Computed values

V2CSe2 (R-3m) by r2SCAN+D3(BJ) (remark: without LO-TO splitting) → ω_max(Γ) 614 cm-1
B20 PtAl (P2_13), +1.5% [110]/[001] shear strain by EAM (force field) → lowest ω_opt(Γ) (< 0 if imaginary) 46.32 cm-1
intermetallic BaMgAl3 (I-4m2), +2% strain along [100], no Poisson relaxation by GGA-PBEsol → N(E) within ~0.2 eV of EF 0.369 states/eV per atom, E_strain 2.539 meV per atom, uniaxial stress (tension positive) 1.634 GPa
beryllium copper lead telluride (BeCu2PbTe4) (I-4) by r²SCAN (remark: metallic, and in good metals electrons carry most of the heat; the lattice part leaves out scattering by electrons, so may be too high) → lowest ω_opt(Γ) (< 0 if imaginary) 51.80 cm-1, average lattice thermal conductivity at 300 K 4.840 W/m-K, κL (⊥ c, 300 K) 5.214 W/m-K, phonon thermal conductivity along the c-axis at 300 K 4.091 W/m-K, orientation-averaged phonon thermal conductivity at 300 K for isotopically pure material 4.917 W/m-K
LuScCu2O2Se2 (P4mm) by GGA-PBEsol → c33 129.0 GPa, c44 17.55 GPa, ν_VRH 0.343, speed of sound (longitudinal, polycrystalline) 4.397 km/s, S-wave velocity of the polycrystalline material 2.151 km/s, elastic Debye temperature θD 292.3 K
intermetallic TiNiCuAl (F-43m), +0.5% (001) biaxial strain by MACE-MPA-0 (machine-learned potential) → atomic volume 13 Å³ per atom
MgCd4S2Se3 (Imm2) by DD-RSH-CAM → calculated lowest direct bandgap 2.468 eV
zirconium niobium tantalum nitride (Zr2NbTaN4) (Pmm2) by MS-PBEl → formation energy per atom -1.3 eV atom⁻¹
intermetallic Au2InZn3 (P-4m2) by SOGGA → atomic volume 19 Å³ per atom
intermetallic Ru2Rh (C2/c) by r²SCAN → intrinsic resistivity at 300 K 12 μΩ cm
Cd4SSe2Te (P-4m2), external pressure of 2 GPa by r²SCAN → lowest ω_opt(Γ) (< 0 if imaginary) 27.76 cm-1
barium aluminum gallium selenide (BaAlGaSe4) (Ama2) by GGA-PBEsol → calculated band gap Eg 2.3 eV